Simulation summary

CsOs2O6 (space group No. 227), (110) slab; r2SCAN+rVV10; surface energy 1.03 J/m²
In2TeS4 (space group No. 87), (101) slab; r2SCAN meta-GGA; surface energy 0.34 J/m²
double perovskite Ca2AlTaO6, (010) slab; r2SCAN meta-GGA; surface energy 1.56 J/m²
Th5Pd2 (space group No. 15), (11-1) slab; DFT-LDA; surface energy 1.34 J/m²
La3AgN (space group No. 63), (001) slab; r2SCAN meta-GGA; surface energy 0.78 J/m²
Cu3Mo2O9 (space group Pnma), (001) surface; r2SCAN meta-GGA; surface energy 0.38 J/m²
GeI2Cl (space group C2/m), (11-1) surface; r2SCAN+rVV10; surface energy 0.10 J/m²
Mn3TeO6 (space group No. 148), (01-12) slab; r2SCAN+U; surface energy 1.00 J/m²
Ni15PdSi8O32 (space group No. 12), (110) slab; r2SCAN+U (remark: may be polar); surface energy 1.82 J/m²
HfBe2 (space group No. 191), (10-12) slab; r2SCAN meta-GGA; surface energy 2.46 J/m²
SrGaGe (space group No. 194), (11-28) slab; r2SCAN+rVV10; surface energy 0.84 J/m²
anti-Th3P4-type La4Sb3, (310) slab; r2SCAN meta-GGA; surface energy 0.86 J/m²
Tl2CdBr2Cl2 (space group No. 40), (101) slab; r2SCAN+rVV10 (remark: perhaps lowered by a distortion); surface energy 0.29 J/m²
Ta4VGe3 (space group I4/mcm), (111) surface; r2SCAN meta-GGA; surface energy 2.17 J/m²
Hf2MnSi2 (space group P4/mbm), (221) surface; r2SCAN meta-GGA; surface energy 2.09 J/m²
Zr5CrSb2 (space group I4/mcm), (310) surface; r2SCAN meta-GGA; surface energy 1.45 J/m²
Nd2ScSi2 (space group P4/mbm), (210) surface; r2SCAN meta-GGA; surface energy 1.33 J/m²
Cu2GeO3 (space group Cc), (010) surface; r2SCAN meta-GGA; surface energy 0.12 J/m²
Ta2V3Os (space group No. 194), (10-13) slab; r2SCAN meta-GGA; surface energy 3.24 J/m²
LaPr3 (space group I4/mmm), (001) surface; r2SCAN meta-GGA; surface energy 0.79 J/m²
BaSrZrSnO6 (space group No. 216), (110) slab; r2SCAN+rVV10; surface energy 1.59 J/m²
Ag2ZnGeTe4 (space group No. 82), (213) slab; r2SCAN+rVV10 (remark: may be polar); surface energy 0.49 J/m²
Pd4Cu3Sb (space group No. 123), (112) slab; r2SCAN+rVV10; surface energy 1.58 J/m²
Pb2CdTeO6 (space group No. 15), (31-1) slab; r2SCAN+rVV10; surface energy 0.95 J/m²